Simulation summary

## monoclinic F2NpO6P2 in C2/m, no. 12
r2SCAN+rVV10 results
n(Np 6d) per atom summed over filled states: 1.4
centroid of the occupied Np 6d PDOS (E_VBM = 0): -5.30 eV
n(Np 5f) per atom summed over filled states: 3.7
centroid of the occupied Np 5f PDOS (E_VBM = 0): -0.98 eV
n(P 3p) per atom summed over filled states: 1.0
centroid of the occupied P 3p PDOS (E_VBM = 0): -6.58 eV

## monoclinic uranium hafnium selenide UHf3Se8 in C2/m, no. 12
r2SCAN+rVV10 results
mean Bader atomic volume of uranium: 19.9 Å³
mean Bader atomic volume of hafnium: 13.3 Å³
mean Bader atomic volume of selenium: 33.1 Å³